Relaxed structures from a DFT study of Mo on Si's site at the Si core of the basal 90° Shockley partial in SiC (P63mc)

They can include metastable forms and reference structures, such as a clean host or a free molecule. Learned potentials proposed many of the starting structures, and made any amorphous part.

The defect in the dipole's cell (C448MoSi447, net moment 2 μB), relaxed in r2SCAN:
896
Lattice="19.5304 -20.1947 -1.4829 17.7455 20.1947 1.5496 0 0 12.3107" pbc="T T T"
C 7.011 -2.978 -0.085
Si 5.333 -2.252 -0.105
C 19.103 -17.968 -0.037
Si 20.901 -17.343 -0.037
C 15.691 -15.425 -0.016
C 20.984 -15.449 -0.012
Si 17.464 -14.801 -0.01
Si 22.776 -14.825 -0.005
C 17.502 -12.908 0.012
C 22.815 -12.92 0.022
Si 15.739 -12.276 0.014
Si 21.042 -12.286 0.02
Si 26.388 -12.313 0.046
C 10.434 -10.415 0.024
C 15.74 -10.397 0.033
C 21.053 -10.39 0.04
Si 13.969 -9.779 0.033
Si 19.274 -9.76 0.041
Si 24.618 -9.747 0.049
C 8.651 -7.951 0.005
Si 10.423 -7.356 0.038
C 31.81 -5.316 0.026
Si 6.935 -4.851 -0.033
Si 28.178 -4.575 0.036
C 33.734 -2.81 -0.009
C 28.169 -2.601 0.001
Si 31.966 -2.149 -0.024
C 26.397 -10.396 0.052
C 13.944 -7.9 0.052
C 19.251 -7.864 0.061
C 24.615 -7.83 0.065
C 29.969 -7.824 0.051
Si 15.699 -7.259 0.061
Si 21.023 -7.231 0.067
Si 26.398 -7.177 0.066
C 10.414 -5.507 0.062
C 15.646 -5.375 0.086
C 20.968 -5.339 0.088
C 26.383 -5.256 0.081
Si 12.141 -4.819 0.085
Si 17.393 -4.728 0.092
Si 22.737 -4.693 0.096
C 12.085 -2.934 0.133
C 17.278 -2.836 0.116
C 22.62 -2.8 0.126
Si 15.482 -2.22 0.126
Si 20.793 -2.189 0.12
Si 26.225 -2.076 0.132
C 20.576 -0.306 0.14
Si 18.769 0.32 0.13
Si 10.321 -2.407 0.156
C 15.254 -0.335 0.154
Si 13.427 0.278 0.199
Si 24.048 0.368 0.196
C 25.842 -0.221 0.302
C 9.897 -0.573 0.452
C 8.31 -0.557 1.1
C 29.621 -0.195 1.303
C 4.436 -2.873 1.446
Si 7.891 -2.39 1.441
Si 2.713 -2.208 1.447
C 2.932 -0.314 1.409
Si 4.76 0.296 1.363
Si 31.411 0.386 1.424
C 4.938 2.186 1.428
Si 6.777 2.769 1.437
Si 18.245 -17.331 1.504
C 23.657 -15.469 1.53
C 18.329 -15.44 1.525
Si 14.835 -14.777 1.527
Si 20.111 -14.811 1.53
C 14.86 -12.894 1.549
Si 7.769 -7.349 1.537
C 7.781 -5.493 1.52
C 30.998 -2.758 1.529
Si 34.668 -2.184 1.523
Si 29.208 -2.051 1.5
C 34.879 -0.29 1.486
Si 36.683 0.336 1.498
C 31.587 2.275 1.497
Si 33.361 2.882 1.51
Si 28.168 3.02 1.525
C 6.819 4.678 1.493
C 28.18 4.868 1.541
Si 29.95 5.451 1.538
Si 10.423 10.439 1.544
C 15.796 12.31 1.529
C 21.099 12.285 1.532
Si 17.58 12.933 1.526
Si 22.872 12.889 1.534
Si 12.238 12.976 1.528
C 17.642 14.826 1.504
C 22.908 14.765 1.51
Si 14.096 15.487 1.502
Si 19.433 15.456 1.499
C 19.553 17.353 1.467
Si 17.81 17.999 1.468
C 20.152 -12.912 1.554
C 25.488 -12.944 1.577
Si 13.095 -12.272 1.55
Si 18.385 -12.282 1.555
Si 23.712 -12.294 1.567
C 13.094 -10.406 1.566
C 18.391 -10.394 1.575
C 23.725 -10.389 1.584
Si 11.321 -9.806 1.564
Si 16.616 -9.765 1.576
Si 21.942 -9.754 1.583
Si 27.288 -9.746 1.595
C 11.306 -7.945 1.576
C 16.59 -7.875 1.597
C 21.928 -7.851 1.602
C 27.294 -7.818 1.602
Si 13.057 -7.298 1.592
Si 18.353 -7.243 1.603
Si 23.706 -7.209 1.607
Si 29.077 -7.17 1.59
C 13.021 -5.424 1.62
C 18.296 -5.356 1.626
C 23.665 -5.311 1.628
C 29.091 -5.235 1.577
Si 9.544 -4.916 1.602
Si 14.754 -4.753 1.63
Si 20.054 -4.715 1.632
Si 30.923 -4.659 1.563
Si 25.445 -4.646 1.631
C 10.509 2.085 1.649
C 21.25 2.224 1.647
C 26.432 2.389 1.639
Si 12.302 2.768 1.648
Si 17.7 2.833 1.641
Si 22.988 2.875 1.646
C 12.234 4.671 1.605
C 17.612 4.721 1.612
C 22.922 4.759 1.611
Si 8.625 5.288 1.561
Si 14.017 5.329 1.604
Si 19.377 5.359 1.608
Si 24.664 5.43 1.596
C 8.634 7.22 1.555
C 13.985 7.237 1.579
C 19.334 7.251 1.585
C 24.643 7.301 1.578
C 29.957 7.32 1.559
Si 12.199 7.864 1.57
Si 17.553 7.876 1.579
Si 22.868 7.894 1.58
Si 28.183 7.921 1.562
C 12.197 9.778 1.551
C 17.541 9.768 1.557
C 22.857 9.767 1.563
Si 15.767 10.406 1.551
Si 21.087 10.397 1.556
Si 26.402 10.381 1.566
C 9.558 -3.086 1.666
C 14.652 -2.86 1.662
C 19.934 -2.822 1.656
C 25.351 -2.747 1.668
Si 12.869 -2.26 1.682
Si 18.126 -2.203 1.657
Si 23.487 -2.158 1.669
C 17.919 -0.319 1.671
C 23.219 -0.281 1.721
Si 16.105 0.307 1.683
Si 21.419 0.335 1.683
C 15.937 2.199 1.651
C 12.577 -0.378 1.764
Si 10.705 0.186 1.892
Si 26.624 0.543 1.883
Si 7.493 0.209 2.746
Si 28.833 0.548 2.806
C 5.621 -0.357 2.873
C 19.103 -17.968 3.041
Si 20.901 -17.343 3.041
Si 6.936 -4.85 3.044
C 7.012 -2.977 2.993
Si 5.334 -2.25 2.972
C 32.237 -0.262 2.976
Si 2.073 0.324 2.956
Si 34.036 0.35 3.02
C 7.685 2.107 2.967
C 2.241 2.216 2.98
C 34.206 2.24 3.046
C 29.01 2.394 3.041
Si 4.055 2.828 2.975
Si 30.769 2.943 3.043
Si 5.93 5.334 3.034
C 14.973 14.842 3.043
C 20.287 14.812 3.041
Si 22.069 15.425 3.039
Si 16.775 15.468 3.038
C 16.894 17.366 3.012
C 15.69 -15.425 3.062
C 20.984 -15.45 3.065
Si 17.464 -14.801 3.068
Si 22.776 -14.826 3.073
C 17.501 -12.908 3.09
C 22.815 -12.92 3.1
Si 15.739 -12.276 3.091
Si 21.042 -12.286 3.098
Si 26.388 -12.313 3.123
C 10.441 -10.416 3.097
C 15.739 -10.397 3.11
C 21.053 -10.391 3.118
C 26.397 -10.396 3.13
Si 13.967 -9.779 3.11
Si 19.273 -9.76 3.118
Si 24.618 -9.747 3.127
C 8.653 -7.951 3.081
C 13.944 -7.9 3.129
C 19.251 -7.864 3.139
C 24.615 -7.83 3.143
C 29.97 -7.824 3.129
Si 10.425 -7.356 3.114
Si 15.698 -7.259 3.138
Si 21.023 -7.231 3.144
Si 26.398 -7.177 3.144
C 10.415 -5.507 3.139
C 31.811 -5.316 3.104
Si 28.178 -4.575 3.114
C 33.735 -2.81 3.069
C 28.169 -2.601 3.079
Si 31.967 -2.149 3.054
Si 9.544 2.693 3.139
C 9.526 4.627 3.118
C 14.932 4.707 3.149
C 20.276 4.73 3.15
C 25.547 4.831 3.136
C 30.814 4.816 3.071
Si 11.318 5.296 3.134
Si 16.706 5.349 3.145
Si 22.03 5.379 3.146
Si 27.302 5.466 3.09
C 11.307 7.22 3.111
C 16.663 7.247 3.119
C 21.994 7.267 3.123
C 27.297 7.326 3.1
Si 9.528 7.866 3.095
Si 14.878 7.871 3.113
Si 20.215 7.879 3.116
Si 25.522 7.912 3.113
C 9.533 9.789 3.084
C 14.868 9.771 3.089
C 20.201 9.764 3.08
C 25.516 9.774 3.105
Si 13.096 10.417 3.085
Si 18.43 10.403 3.087
Si 23.742 10.387 3.096
C 13.122 12.329 3.069
C 18.454 12.3 3.067
C 23.741 12.26 3.078
Si 14.915 12.946 3.064
Si 20.231 12.922 3.064
C 15.646 -5.376 3.164
C 20.968 -5.339 3.166
C 26.383 -5.256 3.159
Si 12.141 -4.818 3.162
Si 17.393 -4.728 3.169
Si 22.737 -4.693 3.173
C 12.085 -2.934 3.211
C 17.278 -2.836 3.194
C 22.62 -2.8 3.203
Si 10.322 -2.406 3.233
Si 15.482 -2.22 3.203
Si 20.793 -2.189 3.198
Si 26.225 -2.076 3.21
C 15.254 -0.335 3.231
C 20.576 -0.306 3.218
Si 18.769 0.32 3.208
C 13.243 2.169 3.2
C 18.605 2.212 3.184
C 23.868 2.258 3.191
Si 15.017 2.816 3.184
Si 20.358 2.845 3.18
Si 25.571 2.969 3.175
Si 13.427 0.278 3.277
Si 24.048 0.368 3.274
C 25.842 -0.221 3.379
C 9.898 -0.572 3.529
C 8.311 -0.555 4.177
C 29.621 -0.195 4.38
Si 4.76 0.296 4.441
C 4.438 -2.868 4.523
Si 7.893 -2.387 4.518
Si 2.712 -2.208 4.525
C 2.931 -0.313 4.487
Si 31.411 0.386 4.501
C 4.938 2.186 4.505
Si 6.777 2.769 4.515
C 19.552 17.36 4.541
Si 17.808 18.001 4.544
C 18.005 19.896 4.519
Si 18.245 -17.331 4.582
C 23.657 -15.47 4.608
C 18.329 -15.44 4.603
Si 14.835 -14.777 4.604
Si 20.111 -14.811 4.608
C 14.86 -12.894 4.626
C 20.152 -12.912 4.632
Si 13.095 -12.272 4.628
Si 18.384 -12.282 4.633
Si 23.712 -12.294 4.645
C 13.093 -10.406 4.645
Si 11.32 -9.807 4.642
Si 7.773 -7.348 4.614
C 7.784 -5.491 4.598
Si 30.923 -4.659 4.64
C 30.998 -2.758 4.606
Si 34.669 -2.184 4.601
Si 29.208 -2.051 4.577
C 34.879 -0.29 4.564
Si 36.683 0.336 4.576
C 31.587 2.274 4.574
Si 33.361 2.882 4.588
Si 28.168 3.019 4.602
C 6.819 4.678 4.571
C 28.181 4.867 4.617
Si 8.626 5.288 4.639
Si 29.951 5.45 4.615
C 8.634 7.22 4.633
C 19.328 7.236 4.647
C 29.959 7.319 4.635
Si 12.201 7.864 4.648
Si 28.185 7.921 4.639
C 12.201 9.778 4.628
C 17.524 9.768 4.619
C 22.858 9.769 4.639
Si 10.426 10.439 4.621
Si 15.76 10.407 4.621
Si 21.084 10.398 4.602
Si 26.413 10.381 4.637
C 15.794 12.31 4.605
C 21.097 12.287 4.606
Si 17.579 12.934 4.6
Si 22.872 12.889 4.612
Si 12.239 12.975 4.605
C 17.641 14.828 4.579
C 22.909 14.766 4.588
Si 14.097 15.486 4.579
Si 19.43 15.466 4.569
C 25.487 -12.944 4.655
C 18.39 -10.394 4.653
C 23.725 -10.389 4.661
Si 16.616 -9.765 4.654
Si 21.942 -9.754 4.661
Si 27.289 -9.746 4.672
C 11.305 -7.945 4.654
C 16.59 -7.875 4.674
C 21.928 -7.851 4.68
C 27.294 -7.818 4.679
Si 13.057 -7.298 4.67
Si 18.353 -7.243 4.681
Si 23.706 -7.209 4.685
Si 29.078 -7.17 4.667
C 13.021 -5.424 4.697
C 18.296 -5.356 4.704
C 23.665 -5.311 4.706
C 29.091 -5.235 4.654
Si 9.546 -4.915 4.679
Si 14.754 -4.753 4.707
Si 20.054 -4.715 4.71
Si 25.445 -4.646 4.709
C 9.56 -3.085 4.744
C 14.652 -2.86 4.74
C 19.934 -2.822 4.734
C 25.351 -2.746 4.746
Si 18.126 -2.203 4.734
Si 23.487 -2.158 4.747
C 17.919 -0.318 4.749
C 10.509 2.086 4.726
C 15.936 2.198 4.729
C 21.25 2.226 4.725
C 26.433 2.386 4.715
Si 12.303 2.769 4.726
Si 17.698 2.832 4.719
Si 22.988 2.874 4.723
C 12.235 4.672 4.682
C 17.61 4.719 4.689
C 22.922 4.758 4.688
Si 14.018 5.33 4.682
Si 19.374 5.351 4.679
Si 24.665 5.429 4.674
C 13.988 7.239 4.657
C 24.644 7.301 4.656
Si 17.55 7.875 4.652
Si 22.869 7.895 4.658
Si 12.869 -2.26 4.76
C 12.577 -0.378 4.842
C 23.219 -0.28 4.799
Si 16.105 0.306 4.761
Si 21.419 0.336 4.761
Si 10.705 0.186 4.969
Si 26.624 0.541 4.96
Si 7.493 0.209 5.825
Si 28.833 0.547 5.884
C 5.621 -0.355 5.951
Si 2.073 0.324 6.034
C 7.685 2.107 6.045
C 19.103 -17.968 6.118
Si 20.901 -17.343 6.118
C 15.69 -15.425 6.14
C 20.984 -15.45 6.143
Si 17.464 -14.801 6.145
Si 6.944 -4.84 6.122
C 7.016 -2.969 6.07
C 33.735 -2.811 6.146
Si 5.335 -2.249 6.051
Si 31.967 -2.149 6.131
C 32.237 -0.262 6.054
Si 34.036 0.35 6.098
C 2.241 2.216 6.058
C 34.206 2.24 6.124
C 29.01 2.394 6.119
Si 4.055 2.828 6.053
Si 30.768 2.943 6.121
C 30.814 4.816 6.149
Si 5.93 5.334 6.111
C 20.139 9.72 6.061
Si 18.406 10.404 6.148
C 13.123 12.329 6.147
C 18.453 12.302 6.142
Si 14.917 12.945 6.142
Si 20.225 12.95 6.129
C 14.974 14.842 6.122
C 20.282 14.834 6.109
Si 22.071 15.432 6.116
Si 16.777 15.467 6.116
C 16.895 17.366 6.09
Si 22.776 -14.826 6.15
C 17.501 -12.908 6.168
C 22.815 -12.92 6.177
Si 15.739 -12.276 6.169
Si 21.042 -12.286 6.175
Si 26.388 -12.313 6.201
C 10.438 -10.417 6.179
C 15.739 -10.397 6.188
C 21.053 -10.391 6.195
C 26.397 -10.396 6.207
Si 13.967 -9.779 6.188
Si 19.273 -9.76 6.196
Si 24.618 -9.747 6.205
C 8.652 -7.951 6.16
C 13.943 -7.901 6.207
C 19.251 -7.864 6.216
C 24.615 -7.83 6.22
C 29.971 -7.824 6.207
Si 10.424 -7.356 6.193
Si 15.698 -7.259 6.216
Si 21.022 -7.231 6.222
Si 26.398 -7.177 6.222
C 10.415 -5.507 6.217
C 15.646 -5.376 6.241
C 20.968 -5.339 6.244
C 26.383 -5.256 6.236
C 31.811 -5.316 6.182
Si 12.141 -4.819 6.24
Si 17.393 -4.728 6.247
Si 28.178 -4.575 6.191
C 28.169 -2.601 6.156
Si 9.544 2.693 6.217
C 9.527 4.627 6.196
C 14.934 4.709 6.227
C 20.274 4.733 6.228
C 25.549 4.826 6.211
Si 11.319 5.297 6.211
Si 16.708 5.351 6.223
Si 22.031 5.376 6.222
Si 27.304 5.464 6.167
C 11.308 7.22 6.189
C 16.669 7.251 6.198
C 21.996 7.263 6.199
C 27.302 7.324 6.176
Si 9.529 7.866 6.173
Si 14.881 7.872 6.192
Si 20.208 7.855 6.18
Si 25.529 7.909 6.189
C 9.534 9.789 6.161
C 14.876 9.772 6.17
C 25.539 9.771 6.173
Si 13.099 10.417 6.164
Si 23.772 10.386 6.162
C 23.746 12.262 6.156
Si 22.737 -4.693 6.251
C 12.085 -2.934 6.288
C 17.278 -2.836 6.272
C 22.62 -2.8 6.281
Si 10.322 -2.406 6.311
Si 15.482 -2.22 6.281
Si 20.793 -2.189 6.276
Si 26.225 -2.076 6.287
C 15.255 -0.335 6.309
C 20.576 -0.306 6.295
Si 18.769 0.32 6.286
C 13.244 2.17 6.277
C 18.604 2.212 6.262
C 23.868 2.258 6.268
Si 15.018 2.816 6.262
Si 20.357 2.847 6.258
Si 25.572 2.966 6.251
Si 13.427 0.278 6.354
Si 24.047 0.367 6.351
C 25.842 -0.221 6.456
C 9.898 -0.572 6.607
C 8.311 -0.554 7.257
C 29.621 -0.195 7.458
Si 4.76 0.296 7.519
C 4.438 -2.868 7.602
Si 7.893 -2.386 7.598
Si 2.712 -2.208 7.605
C 2.931 -0.313 7.565
C 34.879 -0.29 7.642
Si 31.411 0.386 7.579
C 4.938 2.186 7.583
Si 6.778 2.769 7.593
C 6.819 4.678 7.649
C 19.554 17.357 7.623
Si 17.81 18 7.623
C 18.006 19.895 7.596
Si 18.245 -17.331 7.66
C 23.657 -15.469 7.685
C 18.329 -15.44 7.681
Si 14.835 -14.777 7.682
Si 20.111 -14.811 7.686
C 14.86 -12.894 7.704
C 20.152 -12.912 7.71
C 25.487 -12.944 7.732
Si 13.095 -12.272 7.706
Si 18.384 -12.282 7.71
Si 23.712 -12.294 7.722
C 13.093 -10.406 7.724
C 18.39 -10.394 7.73
C 23.725 -10.389 7.739
Si 11.32 -9.807 7.722
Si 16.616 -9.765 7.731
Si 21.942 -9.754 7.739
Si 27.289 -9.746 7.749
C 11.305 -7.945 7.733
Si 7.773 -7.348 7.693
Si 13.057 -7.298 7.748
Si 29.078 -7.17 7.745
C 7.783 -5.491 7.676
C 29.091 -5.235 7.732
Si 30.923 -4.659 7.718
C 30.998 -2.758 7.684
Si 34.669 -2.184 7.679
Si 29.208 -2.051 7.655
Si 36.683 0.336 7.653
C 31.587 2.274 7.652
Si 33.361 2.882 7.665
Si 28.168 3.019 7.68
C 28.181 4.867 7.696
Si 8.626 5.288 7.716
Si 29.951 5.45 7.693
C 8.635 7.22 7.71
C 13.989 7.239 7.734
C 19.337 7.253 7.74
C 24.664 7.281 7.734
C 29.959 7.319 7.714
Si 12.201 7.864 7.725
Si 17.556 7.879 7.734
Si 22.891 7.866 7.735
Si 28.185 7.92 7.718
C 22.99 9.721 7.718
C 12.202 9.778 7.706
C 17.545 9.772 7.712
Si 10.426 10.439 7.699
Si 15.769 10.408 7.706
Mo 21.082 10.403 7.718
Si 26.409 10.38 7.721
C 15.797 12.31 7.685
C 21.1 12.435 7.683
Si 17.582 12.932 7.681
Si 22.889 12.916 7.688
Si 12.239 12.975 7.683
C 17.644 14.826 7.659
C 22.922 14.789 7.665
Si 14.098 15.486 7.657
Si 19.433 15.461 7.654
C 16.59 -7.875 7.752
C 21.928 -7.851 7.757
C 27.294 -7.818 7.757
Si 18.353 -7.243 7.758
Si 23.706 -7.209 7.763
C 13.021 -5.424 7.775
C 18.296 -5.356 7.781
C 23.665 -5.31 7.783
Si 9.546 -4.915 7.758
Si 14.754 -4.753 7.785
Si 20.054 -4.714 7.787
Si 25.445 -4.646 7.786
C 9.559 -3.085 7.822
C 14.652 -2.86 7.818
C 19.934 -2.822 7.812
C 25.351 -2.746 7.824
Si 12.869 -2.26 7.837
Si 18.126 -2.203 7.812
Si 23.487 -2.158 7.825
C 17.919 -0.318 7.826
Si 16.106 0.307 7.839
Si 21.418 0.336 7.838
C 10.509 2.086 7.804
C 15.937 2.2 7.806
C 21.249 2.227 7.802
C 26.432 2.387 7.794
Si 12.303 2.769 7.803
Si 17.7 2.834 7.796
Si 22.988 2.873 7.801
C 12.235 4.672 7.76
C 17.612 4.723 7.767
C 22.924 4.758 7.766
Si 14.019 5.331 7.759
Si 19.377 5.358 7.763
Si 24.673 5.418 7.752
C 12.577 -0.378 7.92
C 23.219 -0.28 7.877
Si 10.705 0.186 8.047
Si 26.624 0.542 8.038
Si 7.493 0.21 8.903
C 5.621 -0.356 9.03
Si 28.833 0.547 8.962
C 7.012 -2.977 9.148
Si 5.334 -2.249 9.129
C 32.237 -0.262 9.132
Si 2.073 0.324 9.112
C 7.685 2.107 9.123
C 2.241 2.216 9.135
Si 4.055 2.828 9.13
C 19.103 -17.968 9.196
Si 20.901 -17.343 9.196
C 15.69 -15.425 9.217
C 20.984 -15.449 9.221
Si 17.464 -14.801 9.223
Si 22.776 -14.825 9.228
C 17.501 -12.908 9.245
Si 15.739 -12.276 9.247
C 8.653 -7.951 9.24
Si 6.936 -4.851 9.199
C 33.735 -2.811 9.224
C 28.169 -2.601 9.234
Si 31.967 -2.149 9.209
Si 34.036 0.35 9.176
C 34.206 2.24 9.202
C 29.01 2.394 9.197
Si 30.768 2.943 9.199
C 30.814 4.816 9.227
Si 5.93 5.334 9.189
Si 27.304 5.464 9.247
Si 9.529 7.866 9.25
C 9.534 9.789 9.238
C 14.876 9.772 9.249
Si 13.099 10.417 9.242
C 13.123 12.329 9.225
C 18.454 12.301 9.228
C 23.745 12.261 9.233
Si 14.917 12.945 9.22
Si 20.225 12.948 9.234
C 14.974 14.842 9.199
C 20.283 14.833 9.209
Si 22.071 15.431 9.196
Si 16.777 15.467 9.195
C 16.895 17.365 9.168
C 22.815 -12.92 9.255
Si 21.042 -12.286 9.253
Si 26.388 -12.313 9.278
C 10.441 -10.416 9.261
C 15.739 -10.397 9.266
C 21.053 -10.39 9.273
C 26.397 -10.396 9.285
Si 13.967 -9.779 9.267
Si 19.274 -9.76 9.274
Si 24.618 -9.747 9.282
C 13.944 -7.9 9.285
C 19.251 -7.864 9.294
C 24.615 -7.83 9.298
C 29.97 -7.824 9.284
Si 10.424 -7.356 9.271
Si 15.698 -7.259 9.294
Si 21.023 -7.231 9.3
Si 26.398 -7.177 9.299
C 10.415 -5.507 9.295
C 15.646 -5.376 9.319
C 20.968 -5.339 9.321
C 26.383 -5.256 9.314
C 31.811 -5.316 9.259
Si 12.141 -4.819 9.318
Si 17.393 -4.728 9.325
Si 22.737 -4.693 9.329
Si 28.178 -4.575 9.269
C 17.278 -2.836 9.349
C 18.604 2.212 9.34
C 23.868 2.258 9.347
Si 9.544 2.693 9.294
Si 15.018 2.816 9.34
Si 20.357 2.847 9.336
Si 25.572 2.966 9.332
C 9.527 4.627 9.274
C 14.934 4.709 9.305
C 20.274 4.733 9.309
C 25.55 4.826 9.294
Si 11.319 5.297 9.289
Si 16.708 5.35 9.301
Si 22.031 5.375 9.303
C 11.308 7.22 9.266
C 16.669 7.25 9.277
C 21.996 7.262 9.279
C 27.303 7.324 9.257
Si 14.881 7.872 9.271
Si 20.207 7.852 9.295
Si 25.529 7.909 9.27
C 25.54 9.771 9.272
Si 18.406 10.402 9.27
Si 23.773 10.386 9.268
C 12.085 -2.934 9.366
C 22.62 -2.8 9.359
Si 10.322 -2.406 9.39
Si 15.482 -2.22 9.359
Si 20.793 -2.189 9.353
Si 26.225 -2.076 9.365
C 15.254 -0.335 9.386
C 20.576 -0.306 9.373
Si 13.427 0.278 9.432
Si 18.769 0.32 9.363
Si 24.047 0.367 9.429
C 13.244 2.17 9.355
C 20.135 9.715 9.375
C 25.842 -0.221 9.534
C 9.898 -0.573 9.685
C 8.31 -0.557 10.333
C 29.621 -0.195 10.536
C 2.932 -0.314 10.643
Si 4.76 0.296 10.596
Si 18.245 -17.331 10.737
C 4.436 -2.873 10.679
Si 7.891 -2.39 10.674
Si 2.713 -2.208 10.683
Si 29.208 -2.051 10.733
C 34.879 -0.29 10.72
Si 36.683 0.336 10.731
Si 31.411 0.386 10.657
C 4.938 2.186 10.661
C 31.587 2.275 10.73
Si 6.777 2.769 10.67
Si 33.361 2.882 10.743
C 6.819 4.678 10.726
C 17.642 14.828 10.739
C 22.908 14.766 10.742
Si 14.097 15.486 10.735
Si 19.43 15.466 10.738
C 19.552 17.36 10.704
Si 17.808 18.001 10.702
C 18.005 19.896 10.674
C 23.657 -15.469 10.763
C 18.329 -15.44 10.758
Si 14.835 -14.777 10.76
Si 20.111 -14.811 10.763
C 14.86 -12.894 10.782
C 20.152 -12.912 10.787
C 25.488 -12.944 10.81
Si 13.095 -12.272 10.784
Si 18.385 -12.282 10.788
Si 23.712 -12.294 10.8
C 13.094 -10.406 10.802
C 18.391 -10.394 10.808
C 23.725 -10.389 10.816
Si 11.321 -9.806 10.801
Si 16.616 -9.765 10.809
Si 21.942 -9.754 10.816
Si 27.288 -9.746 10.827
C 11.306 -7.945 10.811
C 16.59 -7.875 10.829
C 21.928 -7.851 10.835
C 27.294 -7.818 10.834
Si 7.769 -7.349 10.771
Si 13.057 -7.298 10.826
Si 18.353 -7.243 10.836
Si 23.706 -7.209 10.84
Si 29.077 -7.17 10.822
C 7.781 -5.493 10.753
C 29.091 -5.235 10.81
Si 9.543 -4.916 10.835
Si 30.923 -4.659 10.795
C 30.998 -2.758 10.762
Si 34.668 -2.184 10.757
Si 28.168 3.019 10.759
C 12.235 4.672 10.837
C 17.609 4.718 10.846
C 22.922 4.758 10.845
C 28.181 4.867 10.775
Si 8.626 5.288 10.794
Si 14.018 5.33 10.837
Si 19.374 5.35 10.848
Si 24.665 5.429 10.83
Si 29.951 5.45 10.772
C 8.634 7.22 10.788
C 13.988 7.238 10.812
C 19.327 7.234 10.833
C 24.645 7.3 10.81
C 29.959 7.319 10.792
Si 12.201 7.864 10.803
Si 17.55 7.874 10.818
Si 22.869 7.894 10.813
Si 28.186 7.921 10.797
C 12.201 9.778 10.784
C 17.523 9.767 10.807
C 22.858 9.768 10.797
Si 10.426 10.439 10.776
Si 15.759 10.407 10.791
Si 21.084 10.395 10.822
Si 26.413 10.381 10.805
C 15.794 12.31 10.764
C 21.097 12.285 10.767
Si 17.579 12.934 10.762
Si 22.872 12.888 10.767
Si 12.239 12.975 10.761
C 13.021 -5.424 10.853
C 18.296 -5.356 10.859
C 23.665 -5.311 10.861
Si 14.754 -4.753 10.863
Si 20.054 -4.715 10.865
Si 25.445 -4.646 10.864
C 9.558 -3.086 10.899
C 14.652 -2.86 10.895
C 19.934 -2.822 10.889
C 25.351 -2.746 10.902
Si 12.869 -2.26 10.915
Si 18.126 -2.203 10.89
Si 23.487 -2.158 10.902
C 17.919 -0.318 10.904
Si 16.105 0.306 10.916
Si 21.419 0.336 10.916
C 10.509 2.085 10.882
C 15.935 2.198 10.884
C 21.25 2.226 10.88
C 26.432 2.387 10.873
Si 12.303 2.769 10.881
Si 17.698 2.831 10.874
Si 22.988 2.874 10.88
C 12.577 -0.378 10.997
C 23.219 -0.28 10.954
Si 10.705 0.186 11.125
Si 26.624 0.542 11.117
Si 7.493 0.208 11.98
Si 28.833 0.547 12.039
C 5.62 -0.358 12.107
C 32.237 -0.262 12.209
Si 2.073 0.325 12.19
C 7.685 2.106 12.2
C 2.241 2.216 12.213
Si 4.055 2.828 12.208
C 16.894 17.366 12.246
Si 34.035 0.35 12.253
C 34.206 2.24 12.279
C 29.01 2.394 12.275
Si 30.768 2.943 12.277
C 30.814 4.816 12.305
Si 5.93 5.334 12.267
Si 27.302 5.466 12.324
C 11.307 7.22 12.343
C 27.297 7.326 12.333
Si 9.528 7.866 12.327
Si 14.878 7.871 12.349
Si 25.522 7.912 12.346
C 9.533 9.789 12.316
C 14.868 9.771 12.33
C 25.516 9.773 12.34
Si 13.095 10.417 12.322
Si 18.43 10.402 12.33
Si 23.742 10.387 12.334
C 13.122 12.329 12.303
C 18.455 12.299 12.303
C 23.741 12.26 12.312
Si 14.915 12.946 12.299
Si 20.231 12.922 12.301
C 14.973 14.842 12.278
C 20.287 14.811 12.277
Si 22.069 15.425 12.273
Si 16.775 15.468 12.273
C 13.243 2.169 12.433
C 18.605 2.211 12.417
C 23.868 2.258 12.425
Si 9.544 2.693 12.372
Si 15.017 2.815 12.418
Si 20.358 2.845 12.415
Si 25.571 2.969 12.409
C 9.526 4.627 12.351
C 14.932 4.707 12.383
C 20.276 4.729 12.388
C 25.547 4.831 12.37
Si 11.318 5.296 12.366
Si 16.705 5.349 12.38
Si 22.03 5.379 12.379
C 16.663 7.247 12.357
C 21.994 7.266 12.355
Si 20.215 7.878 12.357
C 20.201 9.763 12.352
C 18.006 19.894 13.752
